{"compound": "hydroxylated α-Al2O3(0001) (15.3 nm⁻² bridging OH) with 5.8 nm⁻² adsorbed HF", "system": "reaction HF(g) → HF(surface, split or whole), 1.37 nm² surface cell", "method": "RPBE//r2SCAN+rVV10", "remark": "not checked against measurements; a rebuilt layer, which a real surface needn't reach", "mean reaction energy (from zero up to this coverage) [eV]": -1.04, "mean reaction energy (from 4.4 per nm² up to this coverage) [eV]": -0.95}
{"compound": "α-quartz SiO2", "space_group": "No. 154", "system": "Pt_Si, charge +1, spin 1/2, about C2 symmetry, nucleus: Si with 4 O at 1.60 to 1.62 Å, 5.63 Å from the atom with the most spin, mean of 2 alike", "method": "HSE06", "remark": "the ground state is unsure; the isotropic part lacks core polarization", "principal ²⁹Si hyperfine value (smallest in size) [MHz]": 0.33, "principal ²⁹Si hyperfine value (middle in size) [MHz]": 0.73, "principal ²⁹Si hyperfine value (largest in size) [MHz]": 0.83}
{"compound": "amorphous Si3N4 network", "system": "reaction Si-N + NH3 → Si-NH2 + H-N of one molecule with one Si-N bond, one representative bond, d(Si–N) = 1.74 Å, forming ∠Si–N–Si = 118° and 124°, attacked Si bound to 4 N, leaving N to 3 Si", "method": "r2SCAN on r2SCAN+rVV10 geometries", "remark": "not checked against measurements; a learned potential made the glass; other bonds change too", "energy of the molecule beside the bond before it reacts (relative to the free gas and the empty glass) [eV]": 1.94}
{"compound": "GaAs", "system": "As_Ga, spin-polarized, total moment 1 μB at charge state +1 and 0 μB at charge state 0", "method": "HSE06", "remark": "this level is far from its measurements; such values missed their lab check", "relaxation energy (charge +1, from the geometry of charge 0) [eV]": 0.12, "Huang Rhys factor (charge +1, from the geometry of charge 0)": 6.0, "effective phonon energy (charge +1, along the +1/0 configuration coordinate) [meV]": 18, "relaxation energy (charge 0, from the geometry of charge +1) [eV]": 0.12, "Huang Rhys factor (charge 0, from the geometry of charge +1)": 6.1, "effective phonon energy (charge 0, along the +1/0 configuration coordinate) [meV]": 19}
{"compound": "gaseous ZnH(OiPr)", "system": "name: hydrido(isopropoxo)zinc", "method": "PBE0-D3(BJ)//ωB97X-D3(BJ)", "remark": "not checked against measurements; the ion is at best metastable", "adiabatic electron affinity [eV]": 0.01, "anion vertical detachment energy [eV]": 0.92}
{"compound": "gaseous AsMe2Ph⁺", "system": "doublet, cation of: dimethyl(phenyl)arsine", "method": "ωB97X-D3(BJ)", "shortest As-C distance (center to ligand) [Å]": 1.871, "longest As-C distance (center to ligand) [Å]": 1.916, "smallest C-As-C angle [degrees]": 110, "largest C-As-C angle [degrees]": 112}
{"compound": "pre-reactive complex of the abstraction ZrCl4 + CH3 → ZrCl3 + CH3Cl in the gas phase", "system": "multiplicity = 2", "method": "ωB97X-D3(BJ)", "Zr-Cl distance (bond that the reaction breaks) [Å]": 2.33, "Zr-Cl Mayer bond order (bond that the reaction breaks)": 1.10, "C-Cl distance (bond that the reaction forms) [Å]": 3.30, "C-Cl Mayer bond order (bond that the reaction forms)": 0.00}
{"compound": "bare Ru(0001) slab", "system": "HfCl4 adsorbed on a full inhibitor layer of butanal (bound by butanal → C4H7O* + ½ H2; 3.8 per nm²), 1.57 nm² surface unit cell, gas-phase pressure of 10 Pa", "method": "transition-state theory on rev-vdW-DF2//r2SCAN+rVV10", "remark": "not checked against measurements; it binds more strongly between the inhibitors; with estimated vibrations", "log10 of the equilibrium fractional coverage by the intact molecule, ignoring reactions (250 °C)": -9.4}
{"compound": "gas-phase reaction Si(NMe2)3(OtBu) → Si(NMe2)3 + OtBu", "method": "ωB97M(2)//PBE0-D3(BJ)", "remark": "not checked against measurements", "bond dissociation enthalpy at 298 K [kJ/mol]": 513.9}
{"compound": "CuAl2", "space_group": "I4/mcm", "system": "Ta on Cu's site", "method": "RPBE + defect scattering theory", "remark": "not checked against measurements", "residual resistivity in the dilute limit (averaged over directions) [μΩ cm per at.%]": 17.4}
{"compound": "polar orthorhombic (Pca21) HfO2 with La on 6.25% of the cation sites and compensating vacancies on 1.56% of the O sites", "system": "(001) thin film under -1% biaxial strain, one quasirandom Hf30La2O63 supercell", "method": "r2SCAN+rVV10", "volume per cation site [Å³]": 33.33, "mean polar displacement of the anions from their fluorite sites [Å]": 0.285, "mean in-plane stress (positive if tensile) [GPa]": -4.5}
{"compound": "beta-Ga2O3", "system": "O vacancy, O site, CN = 3, incl. 2 Ga_oct, q = +2, N_def = 1×10^20 cm^-3, free-carrier scattering omitted", "method": "HSE06 (partly with r2SCAN force constants) + T-matrix and Boltzmann transport", "remark": "the same calculation in r2SCAN missed its lab check on dopants that give free carriers; the defect's scattering is probably a little low; a lower structure may have been missed; this charge state may not be the stable one", "mean phonon-defect scattering rate (1.5 THz) [ns⁻¹]": 19, "mean phonon-defect scattering rate (2 THz) [ns⁻¹]": 190, "mean phonon-defect scattering rate (3 THz) [ns⁻¹]": 140, "mean phonon-defect scattering rate (4 THz) [ns⁻¹]": 140, "mean phonon-defect scattering rate (6 THz) [ns⁻¹]": 140}
{"compound": "monoclinic P21/c Hf0.5Zr0.5O2", "system": "fully relaxed, single Hf16Zr16O64 SQS", "method": "HSE06", "computed band gap [eV]": 5.4}
{"compound": "a-In–Ga–Zn–O with cation ratio In:Ga:Zn = 2:1:1", "system": "In atom (bonded to 5 O; to 6 O without the defect; 3.76 Å from the defect) at an O vacancy (charge +2; the missing O was bonded to 2 In and 1 Ga; nearest metals In at 2.3 Å, Ga at 2.4 Å, In at 2.4 Å, In at 2.7 Å and Ga at 3.5 Å)", "method": "HSE06 on r2SCAN geometries", "remark": "such values missed their lab check, which had only other elements; a learned potential made the glass; includes a lasting rearrangement of the glass", "quadrupole coupling C_Q of ¹¹⁵In [MHz]": 262}
{"compound": "hydroxylated (-111) surface of monoclinic HfO2 with 2.3 terminal and 2.3 bridging OH groups per nm²", "system": "C atom (bonded to 2 H and 2 C) of intact adsorbed EtCOOH, adsorbed at a surface density of 0.76 × 10¹⁴ per cm²", "method": "PBEsol ΔSCF on r2SCAN+rVV10 geometries", "remark": "not checked against measurements; at best metastable, as a reacted form is lower", "core-level C 1s binding-energy shift (relative to C bonded to 2 H and 2 C in gaseous EtCOOH) [eV]": -0.69}
{"compound": "InP (110) surface, otherwise clean", "system": "reaction C2H5* → H* + C2H4(g) (β-hydride elimination; the group's β H atom goes to a surface P atom that is bonded to its site) at two bonded surface atoms (In-C2H5 and bare P), 1.47 nm² surface cell", "method": "rev-vdW-DF2//r2SCAN+rVV10", "remark": "not checked against measurements; the reference surface relaxed to a lower form", "reaction energy (to the separated products) [eV]": 0.58, "reaction energy (to the adsorbed products, before desorption) [eV]": 0.51, "desorption energy of the gaseous product [eV]": 0.06}